DFT results

Formula	Symmetry	Theory	Electronic DOS in a window of about ±0.4 eV centered on the Fermi energy [states/eV per atom]	G_VRH [GPa]	E_VRH [GPa]	Mixing enthalpy with respect to P6̄2m Hf₂Si and P6̄2m Zr₂Si [meV atom⁻¹]	νH	Longitudinal wave velocity of the polycrystalline aggregate [km s⁻¹]
Zr₄Hf₂Si₃	Amm2, #38	DFT (r2SCAN)	0.610	84.16	209.3	-27.14	0.244	5.704